With SevenNet-0 (machine-learned potential), we obtain for tetragonal CsNaCdS₂ [I-4m2] (remark: without LO-TO splitting) a maximum zone-center phonon frequency (no LO-TO splitting) of 261 cm⁻¹. Calculations on rhombohedral Mg₂Co₃Ga [R-3m] with DFT (PBEsol) (remark: without LO-TO splitting) yield a maximum zone-center phonon frequency (no LO-TO splitting) of 345 cm⁻¹. Calculations on rhombohedral HgGa₄P₄Te [R3m] (-3.6% (0001) biaxial strain, out-of-plane dimension fixed) with PET-OMat-S (machine-learned potential) (remark: without LO-TO splitting) yield a maximum zone-center phonon frequency (no LO-TO splitting) of 385 cm⁻¹. With r2SCAN meta-GGA, we obtain for tetragonal GeSi₄C₄Sn [I-4] (-0.75% [001] uniaxial strain) (remark: without LO-TO splitting) a maximum zone-center phonon frequency (no LO-TO splitting) of 765 cm⁻¹. Calculations on tetragonal BaSr₃S₄ [P4/mmm] with SevenNet-l3i5 (machine-learned potential) (remark: without LO-TO splitting) yield a maximum zone-center phonon frequency (no LO-TO splitting) of 232 cm⁻¹. With r2SCAN meta-GGA, we obtain for orthorhombic Pt₅Ag [Cmmm] (constrained to the Pt₅Cu lattice) (remark: without LO-TO splitting) a maximum zone-center phonon frequency (no LO-TO splitting) of 221 cm⁻¹. Calculations on hexagonal ScAgO₂ [P6₃/mmc] (at a pressure of 8 GPa) with PET-OMAD-S (machine-learned potential) (remark: without LO-TO splitting) yield a maximum zone-center phonon frequency (no LO-TO splitting) of 718 cm⁻¹. Calculations on rhombohedral RuPt₂Al₄ [R-3m] (-2% [0001] uniaxial strain) with DFT (PBEsol) (remark: without LO-TO splitting) yield a maximum zone-center phonon frequency (no LO-TO splitting) of 382 cm⁻¹. Calculations on cubic Rh₃Ir [Pm-3m] (+1.5% [001] uniaxial strain) with HSE06 hybrid DFT (remark: without LO-TO splitting) yield a maximum zone-center phonon frequency (no LO-TO splitting) of 236 cm⁻¹. Calculations on monoclinic LaBiO₄ [C2/c] with r2SCAN meta-GGA (remark: without LO-TO splitting) yield a maximum zone-center phonon frequency (no LO-TO splitting) of 625 cm⁻¹. With r2SCAN meta-GGA, we obtain for rhombohedral BiAlF₆ [R-3] (remark: without LO-TO splitting) a maximum zone-center phonon frequency (no LO-TO splitting) of 595 cm⁻¹. With r2SCAN+rVV10, we obtain for CoTeI [Pmmn] (+1.6% uniaxial strain along [100]) (remark: without LO-TO splitting) a maximum zone-center phonon frequency (no LO-TO splitting) of 254 cm⁻¹. Calculations on tetragonal CoRh₂Au [I-4m2] with SevenNet-l3i5 (machine-learned potential) (remark: without LO-TO splitting) yield a maximum zone-center phonon frequency (no LO-TO splitting) of 179 cm⁻¹. With EAM (force field), we obtain for monoclinic NiPt₂Au₉ [C2/m] (remark: without LO-TO splitting) a maximum zone-center phonon frequency (no LO-TO splitting) of 177 cm⁻¹. Calculations on monoclinic InGa₂AlP₄ [C2/m] (constrained to the InGa₂AlAs₄ lattice) with MACE-MPA-0 (machine-learned potential) (remark: without LO-TO splitting) yield a maximum zone-center phonon frequency (no LO-TO splitting) of 230 cm⁻¹. With DFT (PBEsol), we obtain for Hg3STe2 [C2] (remark: without LO-TO splitting) a maximum zone-center phonon frequency (no LO-TO splitting) of 295 cm⁻¹.